Q: What does SCAN+rVV10 give for Sr2CaRhS6 (P21/c) (remark: doubtful: it includes the strain energy of another functional's geometry)?
A: The E<sub>f</sub> is -1.50 eV/atom.

Task: estimate the AM05 result for cubic NaPbMnH<sub>6</sub> (F-43m).
Answer: E<sub>f</sub> 0.10 eV/atom